Computed values

At the HSE level, Pt on Si's site in diamond cubic Si (Fd-3m) (in its lowest form at each charge) shows a transition level above the valence band top at a hydrostatic volume change of -1.5% (+2/+1) of 0.053 eV and a transition level above the valence band top at a hydrostatic volume change of +1.5% (+2/+1) of 0.066 eV.